{"formula": "V7Pd", "sg": "I4/mmm", "case": "Au substituting for Pd, 1 in 4", "xc": "MACE-MPA-0 (machine-learned potential)", "substitutional energy [eV]": 0.44}
{"formula": "bismuth-I", "case": "Be_Bi, sublattice concentration 1/32", "xc": "PBEsol", "remark": "doubtful: it relaxed to a cell whose proportions differ from the given one's by over 8%", "substitutional energy [eV]": 1.79}
{"formula": "InGa7TeSe7", "sg": "P3m1", "case": "Cl substituting for Se (site 3 of 7), 1 in 21", "xc": "rVV10", "substitutional energy [eV]": 0.26}
{"formula": "Ba3NiO4", "sg": "R-3c, No. 167", "case": "Na_Ba, sublattice concentration 1/12", "xc": "N12", "remark": "doubtful: it includes the strain energy of another functional's geometry", "substitutional energy [eV]": 2.99}
{"formula": "BaPtZn", "sg": "P63/mmc, No. 194", "case": "In_Zn, sublattice concentration 1/12", "xc": "r²SCAN", "substitutional energy [eV]": 0.11}
{"formula": "WCo", "sg": "P63/mmc, No. 194", "case": "Al_Co, sublattice concentration 1/18", "xc": "HSE06", "substitutional energy [eV]": -1.15}
{"formula": "Fe3B2", "sg": "P4/mbm, No. 127", "case": "Ni_Fe (4-fold site), sublattice concentration 1/24", "xc": "PBEsol", "substitutional energy [eV]": -0.01}
{"formula": "K3Ni2F7", "sg": "I4/mmm", "case": "Sr substituting for K (9-fold site), 1 in 6", "xc": "r²SCAN", "remark": "not the ground state", "substitutional energy [eV]": -0.97}
{"formula": "tetragonal yttrium niobate", "sg": "I41/a, No. 88", "case": "Te_Nb, sublattice concentration 1/10", "xc": "r²SCAN", "substitutional energy [eV]": 7.92}
{"formula": "MnFeZrSi2", "sg": "I-4m2, No. 119", "case": "Ti_Zr, sublattice concentration 1/5", "xc": "r2SCAN+rVV10", "remark": "doubtful: it includes the strain energy of another functional's geometry", "substitutional energy [eV]": 0.99}
{"formula": "SrCaRu2O6", "sg": "Amm2", "case": "P substituting for O (site 2 of 4), 1 in 18", "xc": "r²SCAN", "substitutional energy [eV]": 5.07}
{"formula": "Ca5MgGa2", "sg": "Fmmm, No. 69", "case": "Cd_Ca (14-fold site), sublattice concentration 1/20", "xc": "PET-OMat-S (machine-learned potential)", "substitutional energy [eV]": 0.05}